First-principles data

We ran optB88-vdW//rev-vdW-DF2 on the reaction Al(CH3)2(Cp)* → Al(CH3)(Cp)* + CH3* on Al/Rh-terminated RhAl(110) (remark: the same calculation in rev-vdW-DF2 missed its lab check; an adsorbate's ring lies on the surface, and has nearly left its metal) and found that its transition-state energy relative to the adsorbed reactant is 0.19 eV. When the reaction HCHO* → HCO* + H* on Mo(110) precovered with 4.5 N(CH3)2 per nm² (1.12 nm² cell) is calculated with r2SCAN+rVV10//rev-vdW-DF2 (remark: the same calculation in rev-vdW-DF2 missed its lab check on clean surfaces' barriers; the layer rearranges into a higher form than its reference, and a lower one may exist), the transition-state energy relative to the adsorbed reactant is 0.53 eV, the reverse E_a relative to isolated adsorbed products is 1.22 eV and the change in apparent activation energy relative to the clean surface, both measured from the gas phase is 0.64 eV. We ran r2SCAN+rVV10//rev-vdW-DF2 on the reaction Cu(acac)2* → Cu(CH3C(O)CHC(CH2)O)(acac)* + H* on Al/Cu-terminated η2-CuAl(001) (axes b < c < a) (acac: acetylacetonate) (remark: the same calculation in rev-vdW-DF2 missed its lab check; it probably has a faster way to split) and found that its transition-state energy relative to the adsorbed reactant is 0.86 eV and its E_TS relative to the gas-phase reactant is -3.71 eV. When the reaction Ir(CH2CH)(C2H4)(acac)* → Ir(C2H4)(acac)* + CH2CH* on Ir(100) (acac: acetylacetonate) is calculated with r2SCAN+rVV10//rev-vdW-DF2 (remark: the same calculation in rev-vdW-DF2 missed its lab check), the transition-state energy relative to the adsorbed reactant is 0.87 eV. We ran RPBE//rev-vdW-DF2 on the reaction Rh(EtCp)(cod)* → Rh(cyclo[C(CHCH3)CHCHCHCH])(cod)* + H* on Rh(111) precovered with 5.7 NH per nm² (1.57 nm² cell, cod: 1,5-cyclooctadiene) (remark: the reactant is unbound in this method, so this means little) and found that its transition-state energy relative to the adsorbed reactant is 2.23 eV. When the reaction Ru(PhEt)(chd)* → Ru(PhEt)* + chd* on Ru(0001) precovered with 3.8 NH per nm² (1.59 nm² cell, PhEt: ethylbenzene, chd: 1,3-cyclohexadiene) is calculated with RPBE//rev-vdW-DF2 (remark: the path may rise further; only an estimate, as no saddle converged; the reactant is unbound in this method, so this means little), the transition-state energy relative to the adsorbed reactant is 1.62 eV. We ran r2SCAN+rVV10//rev-vdW-DF2 on the elementary step Ni(CH3)Cl* + * → NiCl* + CH3* on Al-terminated NiAl(100) (remark: the same calculation in rev-vdW-DF2 missed its lab check; the saddle has no imaginary mode on a rigid slab) and found that its transition-state energy relative to the adsorbed reactant is 0.54 eV. When H loss from adsorbed SiH2Cl2 to give SiHCl2* and H* on the Co/Si termination of CoSi(100) after preadsorption of 3.4 CO/nm² (surface cell area 1.17 nm²) is calculated with rev-vdW-DF2 (remark: this method missed its lab check on clean surfaces' barriers), the transition-state energy relative to the adsorbed reactant is 0.31 eV, the reverse E_a relative to isolated adsorbed products is 0.23 eV and the E_TS relative to the gas-phase reactant is -1.45 eV. We ran optB88-vdW//rev-vdW-DF2 on adsorbed CH3CCHCCH2 splitting into adsorbed CH2CCH and CH3C on θ-CuAl2(101) (Al/Cu-terminated) (remark: the same calculation in rev-vdW-DF2 missed its lab check; the surface itself rearranges; a much lower path may exist) and found that its transition-state energy relative to the adsorbed reactant is 1.77 eV. When the reaction SiH3CH3* → CH3* + SiH3* on Si-terminated PtSi(011) (axes b < a < c) precovered with 3.8 CH2CHCH2 per nm² (surface cell area 1.58 nm²) is calculated with r2SCAN+rVV10//rev-vdW-DF2 (remark: the same calculation in rev-vdW-DF2 missed its lab check on clean surfaces' barriers; the barrier may be too high, as the path starts above the reactants' lowest state), the transition-state energy relative to the adsorbed reactant is 2.35 eV, the reverse E_a relative to isolated adsorbed products is 2.86 eV, the E_TS relative to the gas-phase reactant is 1.96 eV and the change in apparent activation energy relative to the clean surface, both measured from the gas phase is 1.13 eV. When the dissociation step *CHCHCHCC → *C2H2 + *CHCC on the (100) facet of HfN terminated by both Hf and N is calculated with RPBE//rev-vdW-DF2, the transition-state energy relative to the adsorbed reactant is 1.33 eV. We ran r2SCAN+rVV10//rev-vdW-DF2 on the dissociation of adsorbed MoO2Br2 into adsorbed MoO2Br and Br on the Mo-covered, Si-terminated Mo3Si(110) surface (17.7 Mo nm⁻²) (surface cell area 1.35 nm²) (remark: the same calculation in rev-vdW-DF2 missed its lab check on clean surfaces' barriers; it may split as it lands) and found that its transition-state energy relative to the adsorbed reactant is 0.06 eV. When the dissociation step *SiF3CH3 → *CH3 + *SiF3 on the (0001) facet of Ti5Si3 terminated by both Si and Ti is calculated with r2SCAN+rVV10//rev-vdW-DF2 (remark: the same calculation in rev-vdW-DF2 missed its lab check; run without spin, with rev-vdW-DF2's change with spin added; the program warned about an electronic state), the transition-state energy relative to the adsorbed reactant is 1.02 eV and the E_TS relative to the gas-phase reactant is -0.50 eV. When dissociation of adsorbed Al(CH3CH(CH2)CH3)F into adsorbed Al(CH3CH(CH2)CH3) and an adsorbed F atom on Al-terminated D023-ZrAl3(110) is calculated with optB88-vdW//rev-vdW-DF2 (remark: the same calculation in rev-vdW-DF2 missed its lab check), the transition-state energy relative to the adsorbed reactant is 0.42 eV. When the reaction Ru(chd)(CO)3* → Ru(cyclo[CH2CHCHCHCHCH])(CO)3* + H* on Al-terminated RuAl(100) precovered with 1.2 chd per nm² (1.61 nm² cell, chd: 1,3-cyclohexadiene) is calculated with rev-vdW-DF2 (remark: this method missed its lab check on clean surfaces' barriers), the transition-state energy relative to the adsorbed reactant is 1.24 eV. We ran rev-vdW-DF2 on the reaction Co(acac)2* → Co(CH3C(O)CHC(CH2)O)(acac)* + H* on Si-terminated CoSi2(111) precovered with 2.7 N(CH3)2 per nm² (1.49 nm² cell, acac: acetylacetonate) (remark: this method missed its lab check on clean surfaces' barriers) and found that its transition-state energy relative to the adsorbed reactant is 0.83 eV, its E_TS relative to the gas-phase reactant is -0.74 eV and its change in apparent activation energy relative to the clean surface, both measured from the gas phase is 0.76 eV. We ran optB88-vdW//rev-vdW-DF2 on the reaction Sc(Me-amd)Cp2* → ScCp2* + Me-amd* on Al/Sc-terminated Al3Sc(111) precovered with 2.5 CH3CH(CH2)CH3 per nm² (2.03 nm² cell, Me-amd: N,N'-dimethylacetamidinate) (remark: the same calculation in rev-vdW-DF2 missed its lab check on clean surfaces' barriers; the barrier may be far too high, as the path may not begin at the reactant's lowest pose) and found that its transition-state energy relative to the adsorbed reactant is 2.47 eV and its E_TS relative to the gas-phase reactant is 0.82 eV. We ran RPBE//rev-vdW-DF2 on dmap dissociation from adsorbed AlH(dmap) on Al-terminated Ni2Al3(10-11) (dmap: 1-dimethylamino-2-propoxide) (remark: DFT didn't follow the whole path) and found that its transition-state energy relative to the adsorbed reactant is 0.95 eV. When the reaction CH2CHCHC* → CHCHCHC* + H* on Pt(111) is calculated with r2SCAN+rVV10//rev-vdW-DF2 (remark: the same calculation in rev-vdW-DF2 missed its lab check), the transition-state energy relative to the adsorbed reactant is 1.07 eV. When the reaction SiFN(CH3)2* → N(CH3)2* + SiF* on Mo/Si-terminated tetragonal MoSi2(110) is calculated with rev-vdW-DF2 (remark: this method missed its lab check), the transition-state energy relative to the adsorbed reactant is 0.86 eV. We ran r2SCAN+rVV10//rev-vdW-DF2 on the dissociation of adsorbed Ni(CO)4 into adsorbed Ni(CO)3 and CO on mixed Ni/Si-terminated NiSi(111) precovered with 7.8 nickel atoms per nm² (surface cell area 1.16 nm²) (remark: the same calculation in rev-vdW-DF2 missed its lab check on clean surfaces' barriers; an adsorbed state may be short-lived; it may split as it lands; the saddle is mainly another motion than the bond's breaking) and found that its transition-state energy relative to the adsorbed reactant is 0.05 eV. We ran rev-vdW-DF2 on the dissociation of adsorbed SiCl4 into adsorbed SiCl3 and Cl on the Br-covered, Si-terminated NbSi2(10-12) surface (6.5 Br nm⁻²) (surface cell area 1.53 nm²) (remark: this method missed its lab check on clean surfaces' barriers; the surface itself rearranges; the layer rearranges into a higher form than its reference, and a lower one may exist; DFT didn't follow the whole path) and found that its transition-state energy relative to the adsorbed reactant is 2.73 eV, its E_TS relative to the gas-phase reactant is 2.37 eV and its change in apparent activation energy relative to the clean surface, both measured from the gas phase is 2.33 eV.